| crystal | symmetry | functional | result |
|---|---|---|---|
| Ba2ZnSn3 | Pmm2 | DFT (r2SCAN) | resistivity times mean free path along worst axis 56.8 ×10⁻¹⁶ Ω m² |
| In2Pt3Sc | Cmmm, no. 65 | DFT (r2SCAN) | resistivity times mean free path along worst axis 55.7 ×10⁻¹⁶ Ω m² |
| Hf2ZrPd4As4 | Pm | DFT (r2SCAN) | resistivity times mean free path along worst axis 331 ×10⁻¹⁶ Ω m² |
| Pt2Pd5Ta | Pbam, no. 55 | DFT (r2SCAN) | resistivity times mean free path along worst axis 20.3 ×10⁻¹⁶ Ω m² |
| Sc2ZrZn3 | P-3m1 | DFT (r2SCAN) | resistivity times mean free path along worst axis 21.5 ×10⁻¹⁶ Ω m² |
| AuSc5 | C2/m, no. 12 | DFT (r2SCAN) | resistivity times mean free path along worst axis 37.2 ×10⁻¹⁶ Ω m²; spin polarisation of current -20 % |
| Pt2YB2C | I4/mmm, no. 139 | DFT (r2SCAN) | resistivity times mean free path along worst axis 12.5 ×10⁻¹⁶ Ω m² |
| InZr2Hf | P4/mmm, no. 123 | DFT (r2SCAN) | resistivity times mean free path along worst axis 14.8 ×10⁻¹⁶ Ω m² |
| AlLa6Se5 | C2/m, no. 12 | r²SCAN+rVV10 | resistivity times mean free path along worst axis 25.1 ×10⁻¹⁶ Ω m² |
| YScAg2Sn2 | P3m1 | DFT (r2SCAN) | resistivity times mean free path along worst axis 126 ×10⁻¹⁶ Ω m² |
| CoEr6Te2 | Amm2, no. 38 | r²SCAN+rVV10 | resistivity times mean free path along worst axis 59.0 ×10⁻¹⁶ Ω m² |
| HfCu8In3 | R3m | DFT (r2SCAN) | resistivity times mean free path along worst axis 24.8 ×10⁻¹⁶ Ω m² |
| GaPd2MgLa | I-4m2, no. 119 | DFT (r2SCAN) | resistivity times mean free path along worst axis 20.0 ×10⁻¹⁶ Ω m² |
| Ga5In2Ag3 | C2/c, no. 15 | DFT (r2SCAN) | resistivity times mean free path along worst axis 23.1 ×10⁻¹⁶ Ω m² |
| RhGdI | P-3m1, no. 164 | r²SCAN+rVV10 | resistivity times mean free path along worst axis 436 ×10⁻¹⁶ Ω m² |
| Zn9Ag2Sr3 | Immm, no. 71 | DFT (r2SCAN) | resistivity times mean free path along worst axis 22.3 ×10⁻¹⁶ Ω m² |
| Zn2SiAs3 | Imm2, no. 44 | DFT (r2SCAN) | resistivity times mean free path along worst axis 267 ×10⁻¹⁶ Ω m² |
| GeTaTe4 | Cmc2_1, no. 36 | r²SCAN+rVV10 | resistivity times mean free path along worst axis 58.2 ×10⁻¹⁶ Ω m² |
| Cu3Pt4Fe | P4/mmm, no. 123 | DFT (r2SCAN) | resistivity times mean free path along worst axis 14.7 ×10⁻¹⁶ Ω m²; spin polarisation of current 54 % |
| CdBiSb | P-1 | r²SCAN+rVV10 | resistivity times mean free path along worst axis 53.8 ×10⁻¹⁶ Ω m² |
| Ga4Cu3La2Ge | P-4m2, no. 115 | DFT (r2SCAN) | resistivity times mean free path along worst axis 30.7 ×10⁻¹⁶ Ω m² |
| AuAg3Te2 | Ibam, no. 72 | r²SCAN+rVV10 | resistivity times mean free path along worst axis 291 ×10⁻¹⁶ Ω m² |
| Sn4Ag3PdLa2 | P-4m2, no. 115 | DFT (r2SCAN) | resistivity times mean free path along worst axis 29.2 ×10⁻¹⁶ Ω m² |
| MoV3Ta2 | R-3m, no. 166 | DFT (r2SCAN) | resistivity times mean free path along worst axis 25.8 ×10⁻¹⁶ Ω m² |
| Ni5CaAs2 | Immm, no. 71 | DFT (r2SCAN) | resistivity times mean free path along worst axis 17.9 ×10⁻¹⁶ Ω m²; spin polarisation of current 27 % |
| Al3Cu2FeZr2Sc | Amm2, no. 38 | DFT (r2SCAN) | resistivity times mean free path along worst axis 54.0 ×10⁻¹⁶ Ω m² |
| Al2Au3CuZr2 | P3m1, no. 156 | DFT (r2SCAN) | resistivity times mean free path along worst axis 22.5 ×10⁻¹⁶ Ω m² |
| Mg3SrSi3 | Cmcm, no. 63 | DFT (r2SCAN) | resistivity times mean free path along worst axis 350 ×10⁻¹⁶ Ω m² |
| Zn5Mg4 | I4/mmm, no. 139 | DFT (r2SCAN) | resistivity times mean free path along worst axis 10.7 ×10⁻¹⁶ Ω m² |
| In2Pd13 | P-1, no. 2 | DFT (r2SCAN) | resistivity times mean free path along worst axis 14.0 ×10⁻¹⁶ Ω m² |
| Zn2AuMg8 | C2/m, no. 12 | DFT (r2SCAN) | resistivity times mean free path along worst axis 14.3 ×10⁻¹⁶ Ω m² |
| Nb2NiB2 | Cmmm | DFT (r2SCAN) | resistivity times mean free path along worst axis 16.5 ×10⁻¹⁶ Ω m² |